Calculated properties

A neutral Mn vacancy defect in AlCr3Mn2Se8 [R-3m] (28-site supercell, all Δμ = 0 relative to the elemental phases) was studied in r2SCAN, where its ΔEf equals 2.74 eV.